Task: estimate the DFT (r2SCAN) result for SiGe:V (F-43m, [V] = 1.5×10²¹ cm⁻³, 6.25% of the Ge sublattice) (ordered alloy, neutral dopants in a periodic supercell, undoped r2SCAN lattice parameters, -43m site symmetry) (remark: not checked against measurements).
Answer: average V nearest-neighbor distance 2.440 Å, displacement of the V atom from its ideal lattice site 0.00 Å, magnetic moment per impurity atom 2.11 μB and mean radius R1 of the replaced atom's first coordination shell in the dopant-free host 2.402 Å